First-principles data

compound  space group  case  method  remark  phonon frequency f_50 at 50% of the accumulated κph [THz]  phonon mean free path at 50% cumulative thermal conductivity [nm]
α-alumina  -  Co(Al) center, 1e20 neutral defects per cm³ at 300 K, in the relaxation time approximation  r2SCAN + T-matrix and Boltzmann transport  this method missed its lab check  4.7  52
3C-silicon carbide  -  Co(C) center, RTA at 300 K, 1×10²⁰ cm⁻³ defects in the +1 charge state, Co displaced on relaxation into an interstitial–vacancy-like pair, without phonon–carrier scattering  r2SCAN + T-matrix and Boltzmann transport  this method missed its lab check on dopants that give free carriers; the defect's scattering is probably a little low; may not be converged in the phonon mesh  1.9  2400
magnesium oxide  -  Pb(Mg) center, 1e20 neutral defects per cm³ at 300 K, in the relaxation time approximation  r2SCAN + T-matrix and Boltzmann transport  this method missed its lab check  6.8  20
silicon  -  N(Si) center, 1E20 defects/cm3 of charge -1, N relaxes away from the ideal site, no phonon scattering by carriers, single-mode RTA, 300 K  r2SCAN + T-matrix and Boltzmann transport  this method missed its lab check on dopants that give free carriers  1.5  1500
bixbyite In2O3  Ia-3  C on In's site, C2-symmetric In site, charge +1, C relaxed off the site, like an interstitial beside a vacancy, no free-carrier scattering, 1e20 defects/cm³, 300 K, relaxation-time approximation  PBEsol (partly with r2SCAN force constants) + T-matrix and Boltzmann transport  the same calculation in r2SCAN missed its lab check on dopants that give free carriers; the defect's scattering is probably a little low; rough, as an atom is too loosely held to be harmonic  1.1  170
corundum-type gallium oxide  -  In(Ga) center, 1e20 neutral defects per cm³ at 300 K, in the relaxation time approximation  HSE06 (partly with r2SCAN force constants) + T-matrix and Boltzmann transport  the same calculation in r2SCAN missed its lab check  2.5  56
aluminum nitride  -  Ti(Al) center, BTE-RTA, T = 300 K, q = +1, n_def = 1e20 cm⁻³, carrier-phonon scattering not included  r2SCAN + T-matrix and Boltzmann transport  this method missed its lab check on dopants that give free carriers; the defect's scattering is probably a little low  4.1  410
BN  F-43m  Cl on N's site, charge +2, no free-carrier scattering, 1e20 defects/cm³, 300 K, relaxation-time approximation  r2SCAN + T-matrix and Boltzmann transport  this method missed its lab check on dopants that give free carriers; the defect's scattering is probably a little low  6.6  450
gallium phosphide  -  Mg(i) center, BTE-RTA, T = 300 K, q = +2, n_def = 1e20 cm⁻³, carrier-phonon scattering not included  r2SCAN + T-matrix and Boltzmann transport  this method missed its lab check on dopants that give free carriers; the defect's scattering is probably a little low  1.7  720
indium phosphide  -  Co(In) center, defect density 1e20 cm-3, -1 charge state, 3 unpaired spins, 300 K, BTE-RTA, electron-phonon scattering not included  r2SCAN + T-matrix and Boltzmann transport  this method missed its lab check on dopants that give free carriers; the defect's scattering is probably a little low; leaves out scattering by the defect's spin or reorientation  1.3  590
baddeleyite-type hafnium oxide  -  B(Hf) center, RTA at 300 K, 1×10²⁰ cm⁻³ defects in the -1 charge state, B displaced on relaxation into an interstitial–vacancy-like pair, without phonon–carrier scattering  PBEsol (partly with r2SCAN force constants) + T-matrix and Boltzmann transport  the same calculation in r2SCAN missed its lab check on dopants that give free carriers; the defect's scattering is probably a little low; the host's anharmonic force constants fit less well than usual  2.1  33
indium arsenide  -  Ta(In) center, BTE-RTA, T = 300 K, q = +2, n_def = 1e20 cm⁻³, carrier-phonon scattering not included  PBEsol (partly with r2SCAN force constants) + T-matrix and Boltzmann transport  the same calculation in r2SCAN missed its lab check on dopants that give free carriers; the defect's scattering is probably a little low; the change in the bonds probably reaches beyond the atoms calculated; from a small supercell, whose images affect the defect strongly; the host's gap nearly or wholly closes in this functional  0.79  320